Simulation summary

r2SCAN+U predicts that O'3-NaNiO2 (space group C2/m) has an average spin moment m_s per Ni site including the moments it induces of 1 μ_B.
r2SCAN shifted to the HSE06 gap predicts that La3NbO4Se2F2 (space group Pnma) has a RI at 589 nm (along a) of 2.42, a refractive index for 589 nm light polarised parallel to the b-axis of 2.40 and an index of refraction along c at a wavelength of 589 nm of 2.35.
DFT (r2SCAN) gives Pd6PtAu5 (space group Cmmm, orthorhombic) a minimum Pd–Pt interatomic distance of 2.79 angstrom and a minimum Pd–Au interatomic distance of 2.80 angstrom.
DFT (r2SCAN) predicts that TaFeRuGe (space group F-43m, cubic) has a Fe spin moment magnitude (with SOC) of 1.98 μ_B.
r2SCAN + SOC predicts that ordered ZrSe1.5S1.5 (space group Pm, monoclinic) has a spin-splitting energy ΔE (VB) of 0.00 meV and a conduction-electron spin splitting of 0.00 meV.
DFT (r2SCAN) gives VCrB2 (space group Amm2, orthorhombic) an intraband plasma frequency of 4.97 eV, a root-mean-square Fermi velocity of 3.74 ×10⁵ m/s, a ρλ of 8.27 ×10⁻¹⁶ Ω m², a minimum plasma frequency of 4.24 eV, a maximum plasma energy ħω_p of 5.34 eV and a figure of merit ρλ along the optimal transport axis of 7.24 ×10⁻¹⁶ Ω m².
hybrid DFT (HSE06) predicts that NiCo2Te4 (space group C2/m, monoclinic) has a calculated energy gap of 0.00 eV.
DFT (r2SCAN) predicts that Ca2ScHfO6 (space group P21/c, monoclinic) has a saturation magnetization of 0.092 T and a spin polarisation at the Fermi level of -100 %.
DFT (r2SCAN) gives Nb6PdPt (space group I4/mmm, tetragonal) an interband imaginary permittivity ε″ at 3 eV of 15 and an interband imaginary permittivity ε″ at 5 eV of 14.
r2SCAN+rVV10 gives AlSiSe3 (space group P-31m, trigonal) a hydrostatic pressure coefficient of the energy gap of -30.7 meV/GPa, a calculated dE_g/d ln V of 0.82 eV and a hydrostatic bulk modulus of 26.8 GPa.
DFT (r2SCAN) predicts that LaSbP2 (space group Cm, monoclinic) has a density of states at the Fermi energy including spin-orbit interaction of 0.011 per eV per atom.
r2SCAN+U gives Ru-1212 (Sr2GdCu2RuO8) (space group P4/mbm, tetragonal) a minimum Cu–O interatomic distance of 1.92 angstrom, a minimum Ru–O interatomic distance of 1.93 angstrom, a minimum Gd–O interatomic distance of 2.42 angstrom and a minimum Sr–O interatomic distance of 2.69 angstrom.
r2SCAN+rVV10 gives C18H17BrN2O2 (space group P21, monoclinic) a per-atom electron population of the occupied C(2p) states of 2.7, a DOS-weighted average of E − E_VBM over occupied C 2p states of -5.27 eV, a per-atom electron population of the occupied H(1s) states of 0.6, a DOS-weighted average of E − E_VBM over occupied H 1s states of -6.17 eV, a per-atom electron population of the occupied O(2p) states of 4.7 and a DOS-weighted average of E − E_VBM over occupied O 2p states of -3.95 eV.
hybrid DFT (HSE06) predicts that LiRuF4 (space group P21/c, monoclinic) has a calculated minimum direct band gap of 2.86 eV.
DFT (r2SCAN) predicts that CaLa4Al5 (space group P4/mmm) has an atomic volume of 27.3 Å³ per atom.
r2SCAN+rVV10 shifted to the HSE06 gap gives FrEuBr3 (space group Cmcm, orthorhombic) a RI at 589 nm (along a) of 1.80, a refractive index for 589 nm light polarised parallel to the b-axis of 1.75 and an index of refraction along c at a wavelength of 589 nm of 1.78.